Simulation summary

DFT (r2SCAN) gives Ba2Ti6O11N2 (Cm, #8) a formation enthalpy of -3.10 eV/atom.
DFT (r2SCAN) gives LiNbAs2O7 (P1, #1) a number of electrons in occupied 2p states per O atom of 4.9 and a mean energy of the filled oxygen 2p states measured from the valence band edge of -2.78 eV.
DFT (r2SCAN) predicts that the 119Sn Mössbauer spectrum of Ca3PtSn3 (C2/m, #12) has a ⟨δ⟩ relative to CaSnO3 or SnO2 of 1.92 mm/s.
DFT (r2SCAN) predicts that Hf3Ga2Al2 (Immm, #71) has an unscreened plasma frequency of 4.32 eV, an rms Fermi velocity ⟨v_F²⟩^(1/2) of 6.71 ×10⁵ m/s, a resistivity–mean free path product (ρλ) of 18.0 ×10⁻¹⁶ Ω m², a smallest principal plasma frequency of 2.40 eV, a ħω_p (max) of 6.53 eV and a figure of merit ρλ along the optimal transport axis of 8.12 ×10⁻¹⁶ Ω m².